Within r²SCAN+rVV10, ordered Sb₂Se₂.₂₅S₀.₇₅ [P-1] is found to have a compression modulus of 26 GPa.
L12 TiRh₃ was studied in r²SCAN, where its compression modulus equals 253 GPa.
Eu₃Pd₃ZnAs₄ [Pmmm] was studied in r²SCAN, where its compression modulus equals 83 GPa.
Within r²SCAN+U, BaV₄O₉ [P4/n] is found to have a compression modulus of 51 GPa.
Within r²SCAN, RbCuO₂ [Cmcm] is found to have a compression modulus of 39 GPa.
Within GGA-PBEsol, rock-salt LaSb [Fm-3m] is found to have a compression modulus of 57 GPa. In the lab, LaSb (Fm-3m) shows a bulk modulus of 71.5 GPa.
V₄O₉ [Pnma] was studied in r²SCAN, where its compression modulus equals 119 GPa.
Within r²SCAN, Hf₂Ni₃Si [P6₃/mmc] is found to have a compression modulus of 192 GPa.
ordered Sr₀.₂₅Ca₀.₇₅HfO₃ [Pm] was studied in r²SCAN, where its compression modulus equals 169 GPa.
Within r²SCAN+U, orthorhombic TmMnO₃ is found to have a compression modulus of 183 GPa.
Within r²SCAN, Ba3AlO [Pm-3m] is found to have a compression modulus of 35 GPa.
Within r²SCAN, Sc₅GeS₄ [I4/m] is found to have a compression modulus of 98 GPa.